Calculated properties

Crystal; Space group; System; Theory; Remark; Result
CrVO4-type VInO4; -; -; r²SCAN, quasi-harmonic to first order; -; "average linear CTE at room temperature (r2SCAN) 4.8 10⁻⁶/K; average linear thermal expansion coefficient from 300 to 1000 K calculated with r2SCAN 6.0 10⁻⁶/K; average Grüneisen parameter at room temperature (r2SCAN) 0.52; (∂P/∂T)_V at room temperature (r2SCAN) 1.15 MPa/K"
Ga2BiS4; P4/nnc; -; r2SCAN meta-GGA; -; volume 25.0 Å³/atom
SrTeO4; Pbcn; -; HSE06 hybrid DFT; -; "calculated direct gap Eg^dir 4.34 eV; calculated band-gap energy (incl. SOC) 4.33 eV"
Cu2P7; C2/m; zirconium atom occupying a phosphorus lattice site; the study of a defect (r²SCAN, against HSE06's band edges); -; mid-gap defect formation energy in the most favourable chemical-potential limit 2.56 eV
VBiCa2O6(010); Cmc2_1; -; HSE06, as a correction to r²SCAN+rVV10; -; "ionization energy (HSE06) 7.34 eV; electron affinity χ calculated with HSE06 3.23 eV"
Sr4Ca11VO16; I4/mmm; -; r²SCAN0; -; volume 14.3 Å³/atom
Bi12GeO20; I23; interstitial Cu; the study of a defect (r²SCAN, against HSE06's band edges); -; "mid-gap defect formation energy in the most favourable chemical-potential limit 1.49 eV; formation energy of the interstitial with the Fermi level at midgap, referenced to the pure element 1.49 eV"
Ti2VO5; C2/c; -; r2SCAN meta-GGA; -; net magnetization 0.00 Bohr magnetons per atom
AlGa2AsSe3; P1; -; r2SCAN meta-GGA; -; calculated direct gap Eg^dir 1.66 eV
Sn4TiO10(-112); P-1; -; r2SCAN meta-GGA; -; surface formation energy 1.23 J/m²
Al2SbAs(112); P-4m2; -; r²SCAN+rVV10; -; ionization potential 5.27 eV
VSCl; Pmmn; (012) surface; r²SCAN+rVV10; -; surface formation energy 0.23 J/m²
Ce4Ge2Bi; I-42d; -; r²SCAN+rVV10; -; net magnetization 0.71 Bohr magnetons per atom
Cu24Ti3IrMo4Se32; Cm; -; HSE06 hybrid DFT; -; calculated E_gap 0.00 eV
Sn4Ti6Hf; R-3m; -; r2SCAN meta-GGA; -; bulk modulus B 110 GPa
BeCdTe2; Pna2_1; -; r²SCAN+rVV10; -; bulk modulus B 51 GPa
AlTaO4; C2/m; interstitial Li; r2SCAN meta-GGA; -; "relaxation volume of one Li interstitial 1.6 Å^3; change in total magnetic moment of the cell on adding one Li atom 0.00 μB"
CrScTeO6; P321; -; r²SCAN+U; -; "modulus of rigidity 91 GPa; Young's modulus E 233 GPa"
ScAuGe; P63mc; -; r2SCAN meta-GGA; -; "ρ_calc 9.33 g/cm^3; decomposition energy (negative if stable) -51 meV per atom; atomisation energy per atom 4.56 eV atom⁻¹; Fermi-level density of states 0.14 per eV per atom"
RhPS; P213; -; HSE06 hybrid DFT; -; "calculated direct gap Eg^dir 2.46 eV; calculated band-gap energy (incl. SOC) 2.21 eV"
TaTi5C3(11-1); C2/m; -; r2SCAN meta-GGA; -; surface formation energy 2.95 J/m²
Ba24Nb15O60(SeO4); R3m; -; r2SCAN meta-GGA; the magnetic order is undecided; "maximum local magnetic moment 0.22 μB; saturation magnetization 0.01 T"
SnSb12O20; I23; -; a search for surface states (r²SCAN); "a learned potential puts a cut that couldn't be used 0.08 J/m² lower; the crystal distorts in a learned potential"; "calculated in-gap extent of unoccupied surface states below the bulk CBM 0.10 eV; calculated extent of occupied surface states into the band gap 0.00 eV; calculated combined extension of occupied and unoccupied surface states into the gap 0.10 eV"
LuLi3P2; P-3m1; -; r²SCAN+rVV10; -; volume 15.4 Å³/atom
Sc2YO4; Cmcm; -; r²SCAN+rVV10; -; "modulus of rigidity 103 GPa; Young's modulus E 262 GPa"
Cd3Hg8CuTe12(010); P1; -; r²SCAN+rVV10; -; surface formation energy 0.31 J/m²
Ga2Zn3Ca3(041); Cmcm; -; r2SCAN meta-GGA; -; work function φ 2.87 eV
PdCuBiS3; P2_12_12_1; -; r²SCAN+rVV10; -; net magnetization 0.00 Bohr magnetons per atom
LaPd2Au; P4/mmm; -; r2SCAN meta-GGA; -; volume 19.6 Å³/atom
BiGeTe3; P-31m; -; a fit to the RPA's screening (on r²SCAN's bands); -; screening parameter 1.12 Å⁻¹
Sb2Te2S(100); Pnma; -; r²SCAN+rVV10; -; ionization potential 4.82 eV
fergusonite-type TaNdO4(010); -; -; r2SCAN meta-GGA; 4f levels left out; ionization potential 7.39 eV